HfCo4Ag in F-43m, Pb substituting for Ag, 1 in 4; PBEsol+DMFT; largest lasting moment of a d shell in the paramagnet 0.580 μB; largest instantaneous moment of a d shell 1.533 μB
CdCs2F6Ni in Fm-3m; PBEsol+DMFT (remark: not the ground state); largest lasting moment of a d shell in the paramagnet 1.935 μB; largest instantaneous moment of a d shell 1.952 μB
BiCo4In4SbSn2 in Pm; PBEsol+DMFT; largest lasting moment of a d shell in the paramagnet 0.238 μB; largest instantaneous moment of a d shell 1.364 μB; mass enhancement of the quasiparticles 1.357
CrS3Sc in R-3, lutetium substituting for scandium (Lu_{Sc}), 1/6 substitution; PBEsol+DMFT; largest lasting moment of a d shell in the paramagnet 3.100 μB; largest instantaneous moment of a d shell 3.311 μB
TeZn in P6_422, palladium substituting for zinc (Pd_{Zn}), 1/12 substitution; PBEsol+DMFT; largest lasting moment of a d shell in the paramagnet 0.061 μB; largest instantaneous moment of a d shell 0.625 μB
MnAsS4 in C2/m; PBEsol+DMFT; largest lasting moment of a d shell in the paramagnet 2.418 μB; largest instantaneous moment of a d shell 2.813 μB
Ba3Fe2O9Ru in P-3m1; PBEsol+DMFT; largest lasting moment of a d shell in the paramagnet 4.015 μB; largest instantaneous moment of a d shell 4.147 μB
Al4Co2Sc3 in P-6; PBEsol+DMFT; largest lasting moment of a d shell in the paramagnet 0.354 μB; largest instantaneous moment of a d shell 1.415 μB